According to OFR2, ordered Ti₀.₇₅Zr₀.₂₅C (Cmmm) (remark: doubtful: it includes the strain energy of another functional's geometry) has a formation energy of -0.99 eV/atom. According to DSH, TlYbF3 (Pm-3m) (remark: 4f levels left out) has a computed smallest direct gap of 7.278 eV and a median energy of the optical transitions of 11.68 eV. According to DFT (PBEsol), ordered SrZr₀.₅Ti₀.₅N₂ (P4mm) has an elastic constant C33 of 176.4 GPa, an elastic constant C44 of 53.36 GPa and a Poisson's ratio (Hill average) of 0.320. At the PBEsol+D3 level, ordered K₂Na₀.₅Li₀.₅BP₂ (Cm) (at 3 GPa) shows an electron effective mass of 0.88 m_e. At the DFT (PBEsol) level, Sr₈SnPbO₁₂ (R-3) (+2% uniaxial strain along [11-20]) shows a median energy of the optical transitions of 7.851 eV, an energy relative to the unstrained cell of 1.784 meV/atom and a uniaxial stress, positive in tension of 1.916 GPa. At the rMGGAC level, C₆H₂₃N₃NiO₇Te (P-1) shows a largest spin moment on one atom of 1.712 μB. According to DFT-LDA, BaIrGa₆ (P4/mmm) has a density of states within about 0.2 eV of the Fermi level of 0.369 states/eV per atom. According to DFT (PBEsol), KSnAs (P6₃mc) has a formation energy of -0.39 eV/atom. At the DFT (PBEsol) level, CaCoSb2 (P4/nmm) (at 8 GPa) shows a computed band gap of 0.00 eV. At the MACE-MPA-0 (machine-learned potential) level, FeNi₅ (Pmmm) shows a volume of 11.1 Å³/atom. According to RS-DDH, RbBrF6 (R-3m) (on the lattice of CsBrF6) has a computed smallest direct gap of 7.362 eV. At the WC level, CaMnAu₂ (Fm-3m) shows a formation energy of -0.26 eV/atom. In the lab, NiSi2 (cubic, Fm-3m) shows a density of 4.89 g/cm³. According to r2SCAN meta-GGA, nickel disilicide (NiSi₂) (C2/m) has a density of 4.901 g/cm³, a mean distance to the nearest neighbour of 2.306 Å, a lattice constant a of 7.757 Å, a lattice constant b of 3.552 Å, a lattice constant c of 6.687 Å and a β of the conventional cell of 122.3 °. According to BEEF-vdW, MnPtP (P4/nmm) (remark: doubtful: it includes the strain energy of another functional's geometry) has a formation energy of -0.12 eV/atom. According to DFT-LDA, xenon (Xe) (Im-3m) has an electron effective mass of 0.33 m_e. According to BEEF-vdW, ordered Rb₁.₅K₀.₅CuAs (Pm) has a formation energy of -0.35 eV/atom. At the DFT (PBEsol) level, FeCo3Al2 (P4/mmm) shows a bulk modulus of 199 GPa. According to WC, Pt₂TiTeSe₅ (Cm) has a formation energy of -0.53 eV/atom. According to PET-OMAD-S (machine-learned potential), Mg₃La₄Ge (P4/mmm) has a bulk modulus of 39 GPa. According to r2SCAN meta-GGA, BaSc₂HfO₆ (P4/mmm) has a volume of 12.9 Å³/atom. According to MACE-MPA-0 (machine-learned potential), Rb₂KAu₃Sb₂ (R-3m) has a lowest optical phonon at the zone centre (negative if imaginary) of 18.19 cm⁻¹. According to HSE12s, IrCo₂CuGa₄ (R-3m) (remark: doubtful: a missing or small moment may come from starting with too little spin, or none) has a density of states within about 0.2 eV of the Fermi level of 0.432 states/eV per atom. At the DFT (PBEsol) level, Na₃BrI₂ (Imm2) shows a static dielectric constant of 4.2. At the r2SCAN meta-GGA level, Pd₇Cd (Fm-3m) shows a longitudinal speed of sound in a polycrystal of 4.480 km/s, a transverse speed of sound in a polycrystal of 1.999 km/s and an elastic Debye temperature of 269.7 K. According to TASK, PtZr₃Se₆Te₂ (P3m1) (at 4.5 GPa) has a density of states within about 0.4 eV of the Fermi level of 0.189 states/eV per atom. At the PET-OMat-S (machine-learned potential) level, Sc₂FeGaC (P4/mmm) shows a lowest optical phonon at the zone centre (negative if imaginary) of 53.48 cm⁻¹. According to DFT (PBEsol), Cd2Hg4Se3S3 (P1) (+2% biaxial strain in the (010) plane) has an energy relative to the unstrained cell of 5.001 meV/atom and a mean in-plane stress, positive in tension of 1.576 GPa. According to DSH, SrB2S4 (R-3) (+1% biaxial strain in the (0001) plane) has a computed band gap of 4.86 eV. According to r2SCAN meta-GGA, Ta₂Cr₃Fe (R-3m) (remark: doubtful) has a volume of 13.6 Å³/atom. According to r2SCAN meta-GGA, CuTiNS (R-3m) (at 8 GPa) has a change in volume of -4.776 %. At the HSE06 hybrid DFT level, ordered YGa₂Sc₀.₅Al₀.₅N₄ (Amm2) (-3% uniaxial strain along [001]) shows a longest distance from Sc to its first shell of neighbours of 2.098 Å. According to HSE06 hybrid DFT, Mn3Sn2S2 (R-3m) has a computed band gap of 0.00 eV.